## monoclinic HfO2, oxygen-site fluorine neighboring oxygen-site sulfur (F_O–S_O), q = -1, 3-fold coordinated O site, host O–Hf bond lengths 2.04–2.14 Å
r2SCAN results
Hf Bader charge (one atom, 1.8 Å from the defect center): 2.20 e
O Bader charge (one atom, 2.4 Å from the defect center): -1.32 e
Bader charge of one Hf atom 2.9 Å from the defect center (lower value of the 2 types at that distance): 2.48 e
Bader charge on a single Hf atom at 2.9 Å from the defect centre, the higher of 2 distinct values there: 2.65 e
Hf Bader charge (one atom, 3.1 Å from the defect center): 2.44 e
O Bader charge (one atom, 3.1 Å from the defect center): -1.39 e